* Hf(OtBu)4 adsorbed on hydroxylated α-Al2O3(0001), with 15.3 bridging OH per nm², molecular adsorbate, areal density 0.73 nm⁻²: r2SCAN+rVV10 d_min(H_ads···O_surf), nonbonded 2.42 Å, largest change in d(Hf–O) from the free to the adsorbed molecule 0.016 Å
* gas-phase dissociation InMeCl → InCl + CH3: ωB97M-V//ωB97X-D3(BJ) (remark: not checked against measurements) bond dissociation energy D_0 0.60 eV
* one excess H2O in molecular or dissociated (2 OH) form in a-InGaZnO (In/Ga/Zn = 3/1/2), at a site beside a void where it rests at charge 0 as two hydroxyls, with O bonded to Zn at 2.05 Å, In at 2.23 Å, In at 2.36 Å, and O bonded to In at 2.07 Å, In at 2.15 Å: DFT (r2SCAN) (remark: a learned potential made the glass; not checked against measurements, and a related check on crystals missed; one site in one model) energy of two hydroxyls relative to the intact molecule -0.25 eV
* C–H bond cleavage in adsorbed cyclopentadiene to give adsorbed Cp and H on N/Ti-terminated TiN(100): rev-vdW-DF2 (remark: this method missed its lab check) forward activation barrier from the adsorbed reactant 0.60 eV, apparent activation barrier, referenced to the gas-phase reactant -0.08 eV
* aqueous [Pd(NH3)2(H2O)2]²⁺, square planar, singlet: ωB97M-V/SMD//B3LYP-D4 with no outer waters Pd IAO atomic charge 0.96 e, IAO fragment charge averaged over the NH3 ligands 0.34 e, mean IAO partial charge on the H₂O ligands 0.18 e, highest IAO charge on any H atom 0.449 e
* (101) surface of α-cristobalite SiO₂ with a single-silanol density of 4.9 nm⁻², N atom (in C12H31MoN4; bonded to H, C and Mo; accepting an H bond from O) of the adsorbed product of the step O-H* + Mo(NtBu)2(NMe2)2 → O-Mo(NtBu)(NHtBu)(NMe2)2*, adsorbed at an areal density of 0.61/nm²: PBEsol ΔSCF on r2SCAN+rVV10 geometries (remark: its lab check passed, but had no case like this; the product may have lower forms) E_B(N 1s) (adsorbate-free surface E_vac = 0, calibrated to one experimental line) 403.11 eV
* a-Si₃N₄ with coverages of 4.3 nm⁻² for F and 4.3 nm⁻² for NH, etch step (*N)2SiF2 + HF(g) + H2O(g) → (*N)SiF3 + *NH + H2O(g) (HF breaking the Si-N back bond, with H2O as the proton's relay; once the site has reacted with 1 HF), Si center, neighbors before reaction F (1.58 Å), F (1.58 Å), N (1.72 Å) and N (1.74 Å), scission of the 1.72 Å bond, 1.16 nm² cell: HSE06-D3(BJ)//r2SCAN+rVV10 (remark: one patch of a glass that a learned potential made; one site of one small amorphous model; the saddle covers only part of the step; the surface is metastable, as it has a lower form) calculated thin-slab band gap including surface states at the transition state 5.03 eV
* [Ni(C₂H₄O₇P₂)(H₂O)₄]²⁻(aq), octahedral, triplet, ligand bound by 2 phosphoryl O, protonated at alcohol O; ligand, in any protonation state: 1-hydroxyethane-1,1-diphosphonate: B3LYP-D4/C-PCM with no outer waters bond length from Ni to the ligand's phosphoryl O 2.040 Å, d_min(Ni–OH2) 2.115 Å, maximum Ni–O distance to coordinated water 2.136 Å
* Rh [Fm-3m], Mo on Rh's site at the 1/2⟨110⟩ edge dislocation, Burgers vector 1/2⟨110⟩, line along ⟨112⟩, glide plane (111), one defect per 9.3 Å of line: r2SCAN on PBEsol geometries (remark: this method missed its lab check in other metals) dislocation binding energy E_b (E_b > 0 means attraction) 0.27 eV
* (101̄0)-cut slab of B4 (wurtzite, P63mc) AlN with 6 cationic layers and vacuum on both sides, in-plane cell optimized, areas taken as A_0 (as cut), no surface passivation: HSE06 on r2SCAN+rVV10 geometries (remark: not checked against measurements; the k-mesh can miss a band edge) E_vac − E_VBM averaged over both surfaces 6.29 eV, average electron affinity (EA) of the top and bottom surfaces 2.34 eV, calculated band-gap energy (counting any surface states) 3.95 eV
* hydroxylated rutile SnO2(110), with 4.7 terminal OH and 4.7 bridging OH per nm², band of the bend of OH bonded to Sn (6 modes per cell), A_cell = 1.3 nm²: DFT (PBEsol) (remark: not checked against measurements; rough, from few k-points) absolute IR intensity A per cell (E ∥ surface, both directions summed) 530 km/mol
* TiN(111) with a full O layer on the sites of the next N layer and one third of the O terminated by H, versus amorphous SiO₂ (4.1 OH/nm²), initial uptake of HfCl4 after the inhibitor bis(dimethylamino)dimethylsilane (100 Pa; a full layer wherever it stays), P_prec = 10 Pa: transition-state theory on rev-vdW-DF2//r2SCAN+rVV10 (no better than guessing on published processes) (remark: this method missed its lab check on sticking probabilities; first steps on ideal surfaces, not a film's selectivity; one patch of a glass that a learned potential made; the slab has a lower form; this approach missed its lab check on selectivity; uptake on SiO2 is rough; uptake on oxidised TiN is rough) log₁₀ of the uptake-rate ratio of oxidized TiN to SiO₂ at 150 °C 1.6, log₁₀ of the uptake-rate ratio of oxidized TiN to SiO₂ at 250 °C 2.2
* Gd-doped tetragonal (P42/nmc) ZrO₂ with Gd on 12.5% of cation sites and compensating vacancies on 3.12% of O sites, film constrained in plane to the (111) net of the polar phase, biaxially strained by +2%, own lowest-energy orientation, alloy modeled by one Zr₂₈Gd₄O₆₂ SQS: r2SCAN+rVV10 (remark: not checked against measurements; the tetragonal cell is distorted, and is tetragonal only on average) min(a_pc, b_pc, c_pc) 5.178 Å, intermediate pseudocubic lattice constant 5.192 Å, pseudocubic long-axis length 5.224 Å
* reaction Ir(EtCp)(cod)* → Ir(cod)* + (EtCp)* on Al/Ir-terminated IrAl(110), cod: 1,5-cyclooctadiene: RPBE//rev-vdW-DF2 (remark: this method puts whole depositions too far uphill) surface reaction energy ΔE, each adsorbate in its own cell -1.32 eV
* vacancy-compensated Be-doped wurtzite Al₀.₆₇Sc₀.₃₃N (Be on 12.5% of cation sites, vacancies on 4.17% of N sites), stress-free, single Al₂₆Sc₁₆Be₆N₄₆ special quasirandom structure, collective polarization reversal through the hexagonal-BN-like intermediate: DFT-LDA (remark: not checked against measurements) energy barrier for polarization reversal 80.1 meV per formula unit, reaction energy of polarization switching, E_final − E_initial, without dopant rearrangement 34.5 meV per formula unit, ferroelectric polarization P_s along c, half of the total reversal 2P_s 91.8 μC cm⁻²
* gaseous ZrCl2Br2⁺, doublet, cation of: dibromodichlorozirconium: ωB97X-D3(BJ) zero-point energy correction 0.116 eV, lowest harmonic frequency 54 cm⁻¹, highest harmonic vibrational frequency 491 cm⁻¹